DFT results

Ge₇Si (R3m, no. 160), P dopant on a Ge site (site 3 of 7), substitution level 1/28
functional: PET-OMAD-S (machine-learned potential)
substitution energy: 0.4 eV

InScYN₃ (I4mm, no. 107), Al dopant on a Sc site, substitution level 1/5
functional: DFT (PBEsol)
remark: doubtful: it includes the strain energy of another functional's geometry
substitution energy: 2.5 eV

Cu2InGaO4 (P-3m1), Mg substituting for Ga, 1 in 4
functional: SevenNet-0 (machine-learned potential)
substitution energy: -1.6 eV

GeSi₂C₂Sn (P3m1, no. 156), In dopant on a Si site (site 2 of 4), substitution level 1/12
functional: PET-OMat-S (machine-learned potential)
substitution energy: 1.5 eV

ScNi2 (Fd-3m), Cu substituting for Ni, 1 in 16
functional: rVV10
remark: doubtful: it includes the strain energy of another functional's geometry
substitution energy: 0.4 eV

Ru₃LaSi₂ (P6/mmm, no. 191), Zr dopant on a La site, substitution level 1/9
functional: r2SCAN meta-GGA
remark: doubtful: the cells may differ in a second way, such as a distortion that only some of them made, so their differences needn't come from the stated change
substitution energy: 1.2 eV

B1 cadmium monosulfide, Sb dopant on a S site, substitution level 1/16
functional: DFT (PBE)
remark: doubtful: it includes the strain energy of another functional's geometry
substitution energy: 2.4 eV

B31 nickel monosilicide, Sn dopant on a Si site, substitution level 1/16
functional: DFT-LDA
remark: doubtful: it includes the strain energy of another functional's geometry
substitution energy: 1.3 eV

GeSi₃O₈ (Cmmm, no. 65), N dopant on an O site (site 3 of 3), substitution level 1/32
functional: DFT (PBE)
remark: doubtful: it includes the strain energy of another functional's geometry
substitution energy: 4.2 eV

FeTe (ferrous telluride) (Cmme, no. 67), Ga dopant on a Fe site, doped at 1 in 16, biaxially strained by -2.4% in the (001) plane
functional: MACE-MPA-0 (machine-learned potential)
remark: doubtful: it includes the strain energy of another functional's geometry
substitution energy: 0.1 eV

Co₃Ti₃Ge₂Si (P3, no. 143), Al dopant on a Ge site (next to 6 Co and 3 Ti), substitution level 1/6
functional: rSCAN
remark: doubtful: it includes the strain energy of another functional's geometry
substitution energy: 0.3 eV

Tl₂SbBi (P4/mmm, no. 123), S dopant on a Bi site, substitution level 1/8
functional: PET-OMat-S (machine-learned potential)
substitution energy: 0.2 eV

K₂PtF₆ (potassium hexafluoroplatinate) (P3̄m1, no. 164), Rb dopant on a K site, substitution level 1/12
functional: PET-OMAD-S (machine-learned potential)
substitution energy: 0.0 eV

PtPdSi (I-4m2), Ni substituting for Pt, under +3% of biaxial strain in the (001) plane, 1 in 8
functional: SevenNet-0 (machine-learned potential)
substitution energy: 0.7 eV

TaCs₃O₈ (I4̄2m, no. 121), N dopant on an O site (site 1 of 2), substitution level 1/16
functional: r2SCAN meta-GGA
substitution energy: 2.6 eV

Ga₂Ta₃ (P4/mbm, no. 127), Pb dopant on a Ga site, substitution level 1/12
functional: optB88-vdW
remark: doubtful: it includes the strain energy of another functional's geometry
substitution energy: 3.0 eV